DFT results

r2SCAN on HSE06 geometries predicts that germanium on the phosphorus site (Ge_{P}) in InP (charge 0, spin 1/2, about C1 symmetry, nucleus: Ge with 4 In at 2.57 to 2.70 Å, part of the defect and with the most spin) (remark: sensitive to the k-mesh) has a net spin within the atom's Voronoi cell of 0.270 electrons.
DD-PBE0 on HSE06 geometries gives the niobium–barium complex (Nb_{Hf}–Ba_{Hf}) in monoclinic HfO2 in P2_1/c (charge 0, spin 1/2, about C1 symmetry, nucleus: Hf with 7 O at 2.00 to 2.77 Å, 2.77 Å from the atom with the most spin) (remark: this charge is never the stable one) a net spin within the atom's Voronoi cell of -0.009 electrons.
PBEsol on HSE06 geometries gives the gallium–chlorine complex (Ga_{Zr}–Cl_{O}) in monoclinic ZrO2 in P2_1/c (charge -1, spin 1/2, on the O site with 3 Zr at a mean 2.09 Å, about C1 symmetry, nucleus: Zr with 7 O at 2.03 to 2.32 Å, 3.97 Å from the atom with the most spin) (remark: this charge is never the stable one) a net spin within the atom's Voronoi cell of 0.033 electrons.
DD-PBE0 on HSE06 geometries predicts that P on Si's site next to interstitial H in 3C-SiC in F-43m (3C polytype, charge +1, spin 1/2, about C3v symmetry, nucleus: Si with 4 C at 1.87 to 1.92 Å, 3.15 Å from the atom with the most spin, mean of 6 alike) (remark: this charge is never the stable one) has a net spin within the atom's Voronoi cell of 0.013 electrons.
DD-PBE0 on HSE06 geometries gives the tungsten–lanthanum complex (W_{Hf}–La_{Zr}) in ordered Hf0.5Zr0.5O2 in Pc (polar orthorhombic phase, Hf and Zr in alternate (001) planes, charge 0, spin 1/2, about C1 symmetry, nucleus: W with 7 O at 1.85 to 2.28 Å, part of the defect and with the most spin) a net spin within the atom's Voronoi cell of 0.747 electrons.
PBEsol on HSE06 geometries predicts that the zirconium–yttrium complex (Zr_{La}–Y_{La}) in A-La2O3 (charge 0, spin 1/2, about Cs symmetry, nucleus: La with 7 O at 2.39 to 2.79 Å, 3.5 Å from the atom with the most spin, mean of 2 alike) (remark: this charge is never the stable one) has a net spin within the atom's Voronoi cell of 0.070 electrons.
r2SCAN on HSE06 geometries gives the vacancy–germanium complex (V_{N}–Ge_{Al}) in AlN (charge -3, spin 1/2, about Cs symmetry, nucleus: Al with 4 N at 1.83 to 2.02 Å, 2.77 Å from the atom with the most spin) a net spin within the atom's Voronoi cell of -0.004 electrons.
PBEsol on HSE06 geometries gives F on O's site next to Ti on Mg's site in MgO in Fm-3m (charge 0, spin 3/2, about Cs symmetry, nucleus: Ti with 5 O at 2.22 to 2.23 Å and 1 F at 2.28 Å, part of the defect and with the most spin) a net spin within the atom's Voronoi cell of 1.978 electrons.
DD-PBE0 on HSE06 geometries gives Fe on Ga's site next to interstitial N in wurtzite GaN in P63mc (charge +2, spin 2, about C1 symmetry, nucleus: Ga with 4 N at 1.94 to 1.97 Å, 3.26 Å from the atom with the most spin) (remark: may be spin-contaminated) a net spin within the atom's Voronoi cell of 0.011 electrons.
HSE06 predicts that calcium on the tin site (Ca_{Sn}) in rutile SnO2 (charge -1, spin 1/2, about Cs symmetry, nucleus: Sn with 6 O at 1.99 to 2.08 Å, 4.77 Å from the atom with the most spin) has a net spin within the atom's Voronoi cell of 0.000 electrons.
PBEsol on HSE06 geometries predicts that cobalt at an interstitial site (Co_{i}) in Si (charge 0, spin 1/2, about D3d symmetry, nucleus: Si with 4 Si at 2.36 Å, 5.88 Å from the atom with the most spin, mean of 2 alike) (remark: not HSE06's ground state; another electronic state than HSE06's; not a gapped ground state in this method) has a net spin within the atom's Voronoi cell of -0.001 electrons.
PBEsol on HSE06 geometries gives Bi on Ge's site next to a vacancy of Ge in diamond-cubic Ge in Fd-3m (at the measured lattice, charge -2, spin 1/2, about Cs symmetry, nucleus: Ge with 4 Ge at 2.45 to 2.46 Å, 4.24 Å from the atom with the most spin, mean of 2 alike) (remark: probably depends on the cell's size; sensitive to the k-mesh) a net spin within the atom's Voronoi cell of 0.016 electrons.